Task: estimate the HSE06+D3 result for ScNbF7 (Imma, no. 74) (remark: the magnetic order is undecided).
Answer: net magnetization 0.00 μB per atom